First-principles data

At the GGA-PBEsol level, a (11-20)-oriented surface of Mo-Ru compound MoRu [P-6m2, No. 187] (6.9 Å slab) shows a work function of 4.22 eV. According to revTPSS, Cd2Mg2S3Se [Cmmm, No. 65] (-1% biaxial strain in the (010) plane, {001} in the parent tetragonal cell) has a calculated widest gap near the Fermi level of 0.245 eV and a calculated gap between filled and empty levels of 0.245 eV. According to GGA-PBEsol, a (11-20)-oriented surface of CGe3 [P63mc, No. 186] (5.5 Å slab) has a calculated band gap of 0.00 eV. According to GGA-PBEsol, Si substituting for Sb in B2AsSb [R3m] (1 in 7) has a calculated widest gap near the Fermi level of 0.699 eV and a calculated gap between filled and empty levels of 0.000 eV. At the HSE06@PBE level, a (110)-oriented surface of ordered Ge0.5Si0.5O2 [C2221, No. 20] (10.2 Å slab) shows a calculated smallest direct gap of 5.945 eV. According to rev-vdW-DF2, rhodium nickel arsenide (RhNiAs) [P4/nmm, No. 129] has a density of states within about 0.4 eV of the Fermi level of 0.249 states/eV per atom. According to DFT-LDA, AlGa3In4S3Se5 [Pm, No. 6] has a volume of 25.0 Å³ per atom. According to HSE, a selenium atom occupying a sulfur lattice site in ordered PbTe0.5S0.5 [R-3m, No. 166] (-1.5% biaxial strain in the (0001) plane (cubic {111}), 1 in 7 substituted) has a calculated widest gap near the Fermi level of 0.953 eV and a calculated gap between filled and empty levels of 0.953 eV. As measured, bulk Na4SnS4 (tetragonal, second modification) has a band gap of 3.25 eV. At the GGA-PBE level, a (001)-oriented surface of sodium tin sulfide (Na4SnS4) [P-421c, No. 114] (3.5 Å slab) shows a calculated band gap of 2.29 eV. At the TPSS level, neutral interstitial oxygen in Pt-Al compound Pt2Al3 [P-3m1, No. 164] (30-atom supercell) shows a density of states within about 0.4 eV of the Fermi level of 0.207 states/eV per atom. According to optB88-vdW, a neutral gold vacancy (next to 6 Ag and 6 Au) in Ag-Au compound Ag3Au5 [I4/mmm, No. 139] (32-site supercell, μ_Au at the Au-rich limit) (remark: doubtful: it includes the strain energy of another functional's geometry) has a formation energy of 0.80 eV. At the DFT-LDA level, ordered In1.5Ga0.5S3 [R3, No. 146] shows a volume of 20.5 Å³ per atom. According to optB88-vdW, a neutral cesium vacancy in cesium silicide (CsSi) [Cmcm, No. 63] (36-site supercell, μ_Cs at the Cs-rich limit) (remark: doubtful: it includes the strain energy of another functional's geometry) has a formation energy of 1.10 eV. In experiments on O2Si (amorphous), the ionisation energy is 9.4 eV. At the GGA-PBEsol level, a (010)-oriented surface of O2Si [Cc, No. 9] (13.1 Å slab) shows an ionization energy of 6.53 eV. At the PBE+D3(BJ) level, a neutral zirconium vacancy in HfI2N2Zr [R3m, No. 160] (24-atom supercell) shows a mean outward shift of the defect site's first shell of neighbours of 0.170 Å and a largest shift of a host atom of 0.181 Å. According to r²SCAN, the (100) surface of TiSi [Cmmm] (7.3 Å film) has a density of states within about 0.2 eV of the Fermi level of 0.627 states/eV per atom. According to WC, the (100) surface of LiCoPO4 [I-4] (4.8 Å film) has an ionization energy of 5.28 eV. According to GGA-PBEsol, In3GaTe4 [I-42m] has a volume of 29.6 Å³ per atom. According to GGA-PBE, the (110) surface of Heusler FeCo2Ge [Fm-3m] (4.1 Å film) has a spin polarisation near the Fermi level of -44.87 % and a largest spin moment on one atom of 2.888 μB. According to r²SCAN, the (001) surface of Co3Cu2 [Immm] (19.0 Å film) has a calculated band gap of 0.00 eV. According to GGA-PBE, an aluminum atom occupying a germanium lattice site (site 2 of 4) in ordered Ge0.8Si0.2 [C2/m, No. 12] (1-in-24 replacement) has a lattice constant a of 6.996 Å, a lattice constant b of 4.044 Å, a lattice constant c of 16.56 Å, a mean distance from the doped site to its 4 nearest neighbours of 2.475 Å and a change in volume per atom of 0.196 %. According to DFT-LDA, AlInN5Sc2Y [Imm2, No. 44] has an electron effective mass of 0.30 electron masses. According to r²SCAN, a neutral oxygen vacancy (next to 1 Al) in magnesium aluminum titanium oxide (MgAl2TiO6) [P-3m1, No. 164] (40-atom host supercell, chemical potentials taken from the elemental phases) has a formation energy of 5.83 eV. According to r2SCAN+rVV10, ordered AgBr0.5Cl0.5 [P4/mmm, No. 123] (remark: doubtful: it includes the strain energy of another functional's geometry) has an energy of mixing from AgBr and AgCl in the Fm-3m structure of 6.892 meV/atom.